Crystal & Space group & Case & Theory & Remark & Result \\
\hline
amorphous In-Zn-O with In:Zn = 2:1 & - & In atom (with a share of the trapped electrons; neighbours O at 2.05, 2.08 and 2.14 Å; nearest metal In at 2.78 Å; 5.04 Å from the defect) at interstitial H (charge -1; as a hydroxyl; nearest metals Zn at 2.4 Å, In at 2.5 Å, Zn at 2.8 Å, Zn at 2.8 Å and Zn at 2.9 Å) & LAK ΔSCF on r²SCAN geometries & not checked against measurements; a learned potential made the glass; it may ionize in a larger cell; metals trap two of the electrons, and in HSE06 such forms are almost never as stable as charge +1; includes a lasting rearrangement of the glass; without the cell's charged background, about 0.2 eV higher per unit of positive charge & XPS chemical shift ΔE$_b$ of the In 3d level relative to its mean in the defect-free film -0.11 eV \\
HZO & #7 & (Y$_{Zr}$–W$_{Hf}$) defect complex, ordered alloy, lowest-energy configuration for each charge state & r2SCAN & the supercell may bias an open shell's anisotropy; not checked against measurements & algebraically smallest eigenvalue of P$_{ij}$, the elastic dipole tensor, in the 0 charge state (positive if the crystal expands) 1.5 eV; second-largest principal component of the elastic dipole tensor for charge state 0 (positive if the defect expands the lattice) 2.9 eV; elastic dipole tensor, max. principal value (q = 0, > 0 for expansion) 6.0 eV \\
hexagonal pentatitanium trisilicide & #193 & H$_{i}$, at 1 bar H$_2$, assuming no compound formation & r2SCAN & not checked against measurements; beyond the dilute limit, so only a formal value & base-10 logarithm of the solid solubility of hydrogen at 100 °C in atoms per matrix atom 4.8; base-10 logarithm of the solid solubility of hydrogen at 400 °C in atoms per matrix atom 0.8; base-10 logarithm of the solid solubility of hydrogen at 800 °C in atoms per matrix atom -0.9 \\
Mo(110)/w-Al$_{0.67}$Sc$_{0.33}$N(0001)/Mo(110) capacitor in short circuit & - & 8 cation planes thick, ordered alloy with zigzag chains of the rarer cation, bcc Mo strained to fit the film, abrupt single-domain model, with Hf in place of all the outermost cations at its top interface, polarized away from the top interface & HSE06 band edges on the r²SCAN+rVV10 line-up & this method missed its lab check & electron barrier Φ$_e$ at the interface with negative bound polarization charge 1.28 eV; electron Schottky barrier height with polarization pointing toward the interface 1.76 eV; p-type Schottky barrier with polarisation pointing away from the interface 2.95 eV; Φ$_p$ (P pointing toward the interface) 2.46 eV \\
adsorbate-free Si(111)-2×2 surface with adatoms & - & band of the umbrella of SnH3 bonded to Si (one mode per cell) at the reacting site after the step SnH4(g) → SnH3* + H* (at an adatom and the nearest rest atom (bare Si and bare Si)), cell area 1.5 nm² & r²SCAN+rVV10 & not checked against measurements; the product may have lower forms & I$_{IR}$ per cell (E ⊥ surface) 110 km/mol \\
the product complex of the gas-phase protolysis Co(CH2CHCH2)(CO)3 + HI → CoI(CO)3 + CH3CHCH2 & - & singlet & ωB97X-D3(BJ) & - & length of the Co–C bond that is cleaved in the reaction 2.08 angstrom; Co–C Mayer BO (bond cleaved in the reaction) 1.21; length of the H–I bond that is cleaved in the reaction 3.25 angstrom; H–I Mayer BO (bond cleaved in the reaction) 0.00; r(Co–I) for the bond made in the reaction 2.56 angstrom; Co–I Mayer BO (bond made in the reaction) 0.77 \\
amorphous In-Ga oxide (In:Ga = 2:1) & - & O atom (bonded to 3 In and 1 Ga; 3.32 Å from the defect) at interstitial H (charge -1; as H on metal; nearest metals Ga at 1.8 Å, In at 1.9 Å, Ga at 2.5 Å, Ga at 2.9 Å and Ga at 3.1 Å) & HSE06 on r²SCAN geometries & such values missed their lab check; a learned potential made the glass; usually not the lowest form at this charge & ¹⁷O quadrupole coupling constant (C_Q) 3.93 MHz \\
ferroelectric LiTaO3 & R3c & Bi on Ta's site, in the growth that favours it most, with chemical potentials relative to the elements of -1.7 eV for Bi and -8.51 eV for Ta & r²SCAN with HSE06 band edges & not checked against measurements & formation energy at the VBM for charge state 0 1.49 eV; formation energy at the VBM for charge state -1 4.56 eV; formation energy at the VBM for charge state -2 7.35 eV; defect formation energy at mid-gap 1.49 eV \\
tetragonal (P42/nmc) HfO$_2$:Gd,F with Gd at a cation-site fraction of 6.25% and F at an anion-site fraction of 3.12% & - & stress-free, Hf$_{30}$Gd$_2$O$_{62}$F$_2$ SQS supercell, one configuration & r2SCAN & not checked against measurements; 4f levels left out & computed energy gap (counting any defect levels) 5.0 eV \\
cleavage of the Ge–Si bond by aqueous OH⁻ in the GeH$_2$(SiH$_3$)-SiH$_3$ cluster model of SiGe & - & 1 extra explicit H2O, 1 M etchant, direct path, no adduct & r²SCAN-D4/SMD//B3LYP-D4 & this method missed its lab check; with so few waters the barrier may be far off; ωB97M-V's barriers for Ge and SiGe are far above those from measured etch rates & Gibbs free energy of activation ΔG‡ at 25 °C for the greatest climb from the reactants or any previously reached minimum 83.3 kJ/mol; log₁₀(k$_{TST}$/s⁻¹) per bond (25 °C, [etchant] = 1 M) -1.8 \\
Ir(111) slab with a p(2×2) array of O adatoms in threefold fcc positions (¼ monolayer) & - & O atom (bonded to C; O-C 1.14 Å; one of 4 alike) of intact adsorbed dicobalt hexacarbonyl tert-butylacetylene, adsorbate coverage of 0.98 per nm² & RPBE ΔSCF on r²SCAN+rVV10 geometries & its lab check passed, but had no case like this; at best metastable, as a reacted form is lower; a charge-transfer final state, so the main line may lie higher & O 1s binding energy (referenced to the Fermi level, calibrated to one measured line) 532.81 eV \\
Si–N bond cleavage in the silicon nitride cluster model Si(OH)$_2$F-NHSiH$_3$ by F⁻ with NH$_4$⁺ in aqueous solution & - & reactants plus 3 explicit H2O, preformed etchant complex conc. 1 M, associative mechanism & ωB97M-V/C-PCM//B3LYP-D4 & this method missed its lab check & Gibbs energy change ΔG for forming the prereaction complex from the separated reactants at 25 °C 8.2 kJ/mol; G$_{rel}$ of the 1st TS (forming Si–F bond, 25 °C, zero at separated reactants) 25.1 kJ/mol; Gibbs free energy of the first intermediate (adduct) relative to the separated reactants at 25 °C 2.3 kJ/mol; Gibbs free energy of the second transition state (H transfer) relative to the separated reactants at 25 °C 26.4 kJ/mol; free energy of intermediate 2 (an adduct) with respect to the isolated reactants at 25 °C 8.2 kJ/mol; Gibbs free energy of TS3 (Si-N bond cleavage and H transfer) relative to the separated reactants at 25 °C 7.8 kJ/mol \\
pristine Pt(111) & - & Cl atom (in Cl3Ti; bonded to Ti, and to Pt of the surface; one of 2 alike) of the adsorbed product of the step TiCl4 → TiCl3* + Cl*, adsorbate coverage of 0.94 per nm² & RPBE ΔSCF on r²SCAN+rVV10 geometries & its lab check passed, but had no case like this; the program warned about the relaxation's electronic state; the product may have lower forms & Cl 2p3/2 binding energy (referenced to the Fermi level, calibrated to one measured line) 198.21 eV \\
pristine Ru(0001) & - & C atom (bonded to H, 2 C and Co; C-C 1.46 Å, C-Co 2.11 Å) of intact adsorbed CoCp2, adsorbate coverage of 0.99 per nm² & r²SCAN ΔSCF on r²SCAN+rVV10 geometries & its lab check passed, but had no case like this; may be in another magnetic state & C 1s binding energy (referenced to the Fermi level, calibrated to one measured line) 284.76 eV \\
hydroxylated α-Al$_2$O$_3$(0001), with 15.3 bridging OH per nm² & - & reaction O-GaEt2* + H2O → O-GaEt(OH)* + C2H6 (co-reactant's ligand exchange; following O-H* + GaEt3 → O-GaEt2* + C2H6; the grafted Ga is bonded to one O and one OH of the surface), 1.37 nm² supercell & r²SCAN+rVV10 & not checked against measurements; includes a rearrangement of the surface & initial-state adsorption energy ΔE$_{ads}$ (negative if energetically favourable) -0.74 eV \\
OH-terminated α-cristobalite SiO$_2$(101) with 4.9 OH nm⁻² as single silanols & - & reaction O-SiH2Me* + H2O → O-SiHMe(OH)* + H2 (co-reactant's ligand exchange; following O-H* + SiH3Me → O-SiH2Me* + H2; the grafted Si is bonded to one O of the surface), 1.63 nm² supercell & RPBE//r²SCAN+rVV10 & r2SCAN+rVV10 missed its lab check on barriers & energy barrier relative to the adsorbed reactants 1.44 eV; TS energy relative to isolated reactants 1.17 eV; E$_a$,rev (from adsorbed products) 2.22 eV \\